DFT results

According to vdW-DF-cx, a neutral Zn antisite on the Sn site in CdZn3Sn2O8 (cadmium zinc tin oxide) in R-3m (28-atom host supercell) (remark: doubtful: a missing or small moment may come from starting with too little spin, or none) has a total magnetic moment per cell of 0.000 Bohr magnetons and a maximum site-projected spin moment of 0.000 Bohr magnetons.
According to PBEsol, a (010)-oriented surface of Sr3InAlSi2 (strontium indium aluminum silicide) in Imm2 (film 4.8 angstroms in thickness) has a theoretical VBM–CBM gap of 0.00 eV.
At the r2SCAN level, a neutral Pd interstitial in LuPdAs (lutetium palladium arsenide) in P31m (27-atom supercell, elemental reference states) shows a formation energy E_f of 2.53 eV.
At the HSE06 level, a Ge-for-Sb substitution in Ga5As3Sb2 in Cm (1 out of 6) shows a theoretical maximum gap around the Fermi energy of 0.477 eV and a theoretical energy gap between occupied and unoccupied states of 0.000 eV. Measurements on GaAs0.6Sb0.4 (alloy, F-43m) find a band gap of 0.95 eV (298 K, E0 transition; flash-evaporated films and bulk samples, optical measurement).
At the WC level, Cs3RbPd2H8 in P-4 (remark: doubtful: it includes the strain energy of another functional's geometry) shows a ΔE_f of -0.32 eV/atom.
According to LDA, the Nb-Zn-Mg-In compound Nb3ZnMgIn in I4/mmm has a theoretical VBM–CBM gap of 0.00 eV.
At the r2SCAN level, a (110)-oriented surface of Ag2PdCoF6 (silver palladium cobalt fluoride) in P-1 (film 12.8 angstroms in thickness) shows a net spin moment of 0.30 μB/atom.
At the LDA level, a (010)-oriented surface of MnCr2TaO8 (manganese chromium tantalum oxide) in Cmmm (film 9.6 angstroms in thickness) (remark: not the ground state) shows a density of states N(E) averaged over approximately E_F ± 0.2 eV of 0.416 states/eV per atom, a spin polarisation near the Fermi level of 69.75 % and a maximum site-projected spin moment of 2.732 Bohr magnetons.
At the HSE06 level, a neutral Cr interstitial in bcc Cr (32-atom host supercell) shows a density of states N(E) averaged over approximately E_F ± 0.4 eV of 0.480 states/eV per atom.
At the r2SCAN+SOC level, Cl substituting for S (site 1 of 3) in PdNb2S6 in C2/m (8.33% Cl) shows a density of states N(E) averaged over approximately E_F ± 0.4 eV of 0.211 states/eV per atom.
According to LDA, CsAgSnCl6 (cesium silver tin chloride) in P312 (remark: doubtful: it includes the strain energy of another functional's geometry) has a ΔE_f of -1.29 eV/atom.
According to TM, HfTiSnS6 in Cm has a threshold energy for strong absorption (10 per micrometer) of 1.496 eV, a R(589 nm) of 36.94 %, a refractive index at 589 nm of 3.424, a k (589 nm) of 1.465, a refractive index at 193 nm of 2.188 and a k (193 nm) of 1.915.